Compound & Case & Functional & Remark & Result \\
\hline
amorphous Si2N2O & reaction Si-O + NH3 → Si-NH2 + H-O of one molecule with one Si-O bond, at one 1.63 Å bond picked for a low transition state, with the attacked Si bonded to 3 O and 1 N, and the leaving O to 2 Si at an angle of 120° to the bond, in the product & r2SCAN+rVV10 & a learned potential made the glass; the attacked bond doesn't fully break & distance between the attacked Si and the leaving O 1.91 Å; Si(attacked)–N(molecule) distance 1.71 Å; N(molecule)–H(transferred) distance 2.53 Å; separation between the departing oxygen and the hydrogen being transferred 1.00 Å \\
amorphous carbon-doped silicon oxide (SiCOH) with a methyl/Si molar ratio of unity (represented by Si$_{22}$C$_{22}$O$_{33}$H$_{66}$) & reaction Si-O + HF → Si-F + H-O of one molecule with one Si-O bond, in the pre-reaction complex at one 1.64 Å bond selected for its low-energy transition state, attacked Si coordinated to 2 O and 2 C, leaving O to 2 Si at 137° to that bond & r2SCAN+rVV10 & the glass is a bond-switching model & distance between the attacked Si and the leaving O 1.67 Å; Si(attacked)–F(molecule) distance 3.44 Å; F(molecule)–H(transferred) distance 0.97 Å; separation between the departing oxygen and the hydrogen being transferred 1.58 Å \\
FSG (SiOF) with 7 at.% F (modeled as Si$_{36}$F$_8$O$_{68}$) & reaction Si-O + H2O → Si-OH + H-O of one molecule with one Si-O bond, at one 1.62 Å bond picked for a low transition state, with the attacked Si bonded to 1 F and 3 O, and the leaving O to 2 Si at an angle of 135° to the bond, with the molecule beside it, before it reacts & r2SCAN+rVV10 & the glass is a bond-switching model & distance between the attacked Si and the leaving O 1.62 Å; Si(attacked)–O(molecule) distance 3.32 Å; O(molecule)–H(transferred) distance 0.97 Å; separation between the departing oxygen and the hydrogen being transferred 3.12 Å \\
amorphous SiOCN with 11% H (modelled as Si40O40N18C10H14) & reaction Si-O + NH3 → Si-NH2 + H-O of one molecule with one Si-O bond, at one 1.64 Å bond picked as typical, with the attacked Si bonded to 4 O, and the leaving O to 2 Si at an angle of 114° to the bond, with the molecule beside it, before it reacts & r2SCAN+rVV10 & the glass is a bond-switching model & distance between the attacked Si and the leaving O 1.67 Å; Si(attacked)–N(molecule) distance 1.97 Å; N(molecule)–H(transferred) distance 1.02 Å; separation between the departing oxygen and the hydrogen being transferred 2.56 Å \\
amorphous SiO$_2$ with one OH group per six Si atoms (Si$_{36}$O$_{75}$H$_6$ model) & reaction Si-O + HCl → Si-Cl + H-O of one molecule with one Si-O bond, single site picked for low TS energy, d(Si–O) = 1.61 Å, attacked Si coordination 4 O, leaving O coordination 2 Si, ∠Si–O–Si = 140°, results for the product & r2SCAN+rVV10 & the glass is a bond-switching model & distance between the attacked Si and the leaving O 3.30 Å; Si(attacked)–Cl(molecule) distance 2.03 Å; Cl(molecule)–H(transferred) distance 2.62 Å; separation between the departing oxygen and the hydrogen being transferred 0.97 Å \\
phosphosilicate glass with one P to eight Si (modelled as Si32P4O74) & reaction Si-O + NH3 → Si-NH2 + H-O of one molecule with one Si-O bond, at one 1.62 Å bond picked as typical, with the attacked Si bonded to 4 O, and the leaving O to 2 Si at an angle of 131° to the bond, in the product & r2SCAN+rVV10 & the glass is a bond-switching model & distance between the attacked Si and the leaving O 3.32 Å; Si(attacked)–N(molecule) distance 1.70 Å; N(molecule)–H(transferred) distance 1.80 Å; separation between the departing oxygen and the hydrogen being transferred 0.99 Å \\
a-SiOC (9 at.% C, H-free, Si$_{42}$C$_{10}$O$_{64}$ supercell) & reaction Si-O + HF → Si-F + H-O of one molecule with one Si-O bond, single typical site, bond length 1.63 Å, target Si coordination: 4 O, leaving O coordination: 2 Si, bond angle at O: 134°, evaluated for the reaction product & r2SCAN+rVV10 & the glass is a bond-switching model; the attacked bond doesn't fully break & distance between the attacked Si and the leaving O 2.06 Å; Si(attacked)–F(molecule) distance 1.63 Å; F(molecule)–H(transferred) distance 2.44 Å; separation between the departing oxygen and the hydrogen being transferred 0.98 Å \\
porous organosilicate glass (SiCOH) with two methyl groups to three Si (modelled as Si27C18O45H54) & reaction Si-O + HCl → Si-Cl + H-O of one molecule with one Si-O bond, at one 1.63 Å bond picked for a low product, with the attacked Si bonded to 3 O and 1 C, and the leaving O to 2 Si at an angle of 151° to the bond, in the product & r2SCAN+rVV10 & the glass is a bond-switching model & distance between the attacked Si and the leaving O 4.38 Å; Si(attacked)–Cl(molecule) distance 2.07 Å; Cl(molecule)–H(transferred) distance 2.35 Å; separation between the departing oxygen and the hydrogen being transferred 0.97 Å \\
amorphous SiO$_2$ (low density) & reaction Si-O + HF → Si-F + H-O of one molecule with one Si-O bond, at one 1.63 Å bond picked for a low product, with the attacked Si bonded to 4 O, and the leaving O to 2 Si at an angle of 160° to the bond, in the product & r2SCAN+rVV10 & the glass is a bond-switching model & distance between the attacked Si and the leaving O 3.28 Å; Si(attacked)–F(molecule) distance 1.57 Å; F(molecule)–H(transferred) distance 2.69 Å; separation between the departing oxygen and the hydrogen being transferred 0.97 Å \\
organosilicate glass (SiCOH) with 25% of its bridges as Si-CH$_2$-Si (Si$_{32}$C$_{16}$O$_{48}$H$_{32}$ model) & reaction Si-O + HCl → Si-Cl + H-O of one molecule with one Si-O bond, single typical site, bond length 1.62 Å, target Si coordination: 4 O, leaving O coordination: 2 Si, bond angle at O: 144°, evaluated for the reaction product & r2SCAN+rVV10 & the glass is a bond-switching model; the attacked bond doesn't fully break & distance between the attacked Si and the leaving O 2.05 Å; Si(attacked)–Cl(molecule) distance 2.11 Å; Cl(molecule)–H(transferred) distance 3.53 Å; separation between the departing oxygen and the hydrogen being transferred 0.99 Å \\
SiOₓ glass (x = 1.5, simulated as Si$_{44}$O$_{66}$) & reaction Si-O + H2O → Si-OH + H-O of one molecule with one Si-O bond, single typical site, bond length 1.6 Å, target Si coordination: 4 O, leaving O coordination: 2 Si, bond angle at O: 156°, evaluated for the reaction product & r2SCAN+rVV10 & the glass is a bond-switching model; the attacked bond doesn't fully break & distance between the attacked Si and the leaving O 1.92 Å; Si(attacked)–O(molecule) distance 1.68 Å; O(molecule)–H(transferred) distance 3.19 Å; separation between the departing oxygen and the hydrogen being transferred 0.99 Å \\
organosilica glass (SiCOH) with Si:CH3 = 3:1 (model composition Si$_{30}$C$_{10}$O$_{55}$H$_{30}$) & reaction Si-O + H2 → Si-H + H-O of one molecule with one Si-O bond, at one 1.63 Å bond picked for a low product, with the attacked Si bonded to 3 O and 1 C, and the leaving O to 2 Si at an angle of 145° to the bond, with the molecule beside it, before it reacts & r2SCAN+rVV10 & the glass is a bond-switching model & distance between the attacked Si and the leaving O 1.63 Å; internuclear distance r between the target silicon and the molecule's hydrogen atom that attacks it 3.87 Å; r(attacking H···transferred H) 0.74 Å; separation between the departing oxygen and the hydrogen being transferred 2.86 Å \\
amorphous Si4O5N2 & reaction Si-O + H2O → Si-OH + H-O of one molecule with one Si-O bond, at one 1.65 Å bond picked for a low transition state, with the attacked Si bonded to 2 O and 2 N, and the leaving O to 2 Si at an angle of 91° to the bond, in the product & r2SCAN+rVV10 & a learned potential made the glass & distance between the attacked Si and the leaving O 2.51 Å; Si(attacked)–O(molecule) distance 1.64 Å; O(molecule)–H(transferred) distance 3.29 Å; separation between the departing oxygen and the hydrogen being transferred 0.97 Å \\
amorphous Hf$_2$Si$_2$O$_5$N$_2$ network & reaction Si-O + HF → Si-F + H-O of one molecule with one Si-O bond, at one 1.64 Å bond picked for a low transition state and for a low product, with the attacked Si bonded to 3 O and 1 N, and the leaving O to 1 Si and 2 Hf at angles of 90° and 138° to the bond, with the molecule beside it, before it reacts & r2SCAN+rVV10 & a learned potential made the glass & distance between the attacked Si and the leaving O 1.66 Å; Si(attacked)–F(molecule) distance 3.18 Å; F(molecule)–H(transferred) distance 1.00 Å; separation between the departing oxygen and the hydrogen being transferred 1.46 Å \\
borosilicate glass with an atomic ratio B:Si = 4:15 (modeled as Si$_{30}$B$_8$O$_{72}$) & reaction Si-O + H2O → Si-OH + H-O of one molecule with one Si-O bond, at one 1.63 Å bond picked for a low transition state and for a low product, with the attacked Si bonded to 4 O, and the leaving O to 1 B and 1 Si at an angle of 137° to the bond, with the molecule beside it, before it reacts & r2SCAN+rVV10 & the glass is a bond-switching model & distance between the attacked Si and the leaving O 1.64 Å; Si(attacked)–O(molecule) distance 3.34 Å; O(molecule)–H(transferred) distance 0.97 Å; separation between the departing oxygen and the hydrogen being transferred 2.02 Å \\
amorphous MgSiO$_3$ network & reaction Si-O + H2O → Si-OH + H-O of one molecule with one Si-O bond, at one 1.71 Å bond picked for a low product, with the attacked Si bonded to 4 O, and the leaving O to 2 Si and 1 Mg at angles of 112° and 112° to the bond, with the molecule beside it, before it reacts & r2SCAN+rVV10 & a learned potential made the glass; other bonds change too & distance between the attacked Si and the leaving O 1.70 Å; Si(attacked)–O(molecule) distance 3.51 Å; O(molecule)–H(transferred) distance 0.98 Å; separation between the departing oxygen and the hydrogen being transferred 2.98 Å \\
borophosphosilicate glass with three B and two P to 14 Si (modelled as Si28B6P4O75) & reaction Si-O + H2 → Si-H + H-O of one molecule with one Si-O bond, at one 1.61 Å bond picked as typical, with the attacked Si bonded to 4 O, and the leaving O to 2 Si at an angle of 137° to the bond, in the product & r2SCAN+rVV10 & the glass is a bond-switching model & distance between the attacked Si and the leaving O 2.97 Å; internuclear distance r between the target silicon and the molecule's hydrogen atom that attacks it 1.46 Å; r(attacking H···transferred H) 3.42 Å; separation between the departing oxygen and the hydrogen being transferred 0.97 Å \\
SiOₓ glass (x = 1.75, simulated as Si$_{40}$O$_{70}$) & reaction Si-O + HF → Si-F + H-O of one molecule with one Si-O bond, at one 1.63 Å bond picked for a low product, with the attacked Si bonded to 4 O, and the leaving O to 2 Si at an angle of 139° to the bond, in the product & r2SCAN+rVV10 & the glass is a bond-switching model & distance between the attacked Si and the leaving O 3.40 Å; Si(attacked)–F(molecule) distance 1.58 Å; F(molecule)–H(transferred) distance 2.85 Å; separation between the departing oxygen and the hydrogen being transferred 0.97 Å \\
amorphous Al$_2$SiO$_5$ network & reaction Si-O + HF → Si-F + H-O of one molecule with one Si-O bond, single typical site, bond length 1.63 Å, target Si coordination: 4 O, leaving O coordination: 2 Si, bond angle at O: 170°, evaluated for the reaction product & r2SCAN+rVV10 & a learned potential made the glass; other bonds change too & distance between the attacked Si and the leaving O 3.57 Å; Si(attacked)–F(molecule) distance 1.66 Å; F(molecule)–H(transferred) distance 1.49 Å; separation between the departing oxygen and the hydrogen being transferred 0.99 Å \\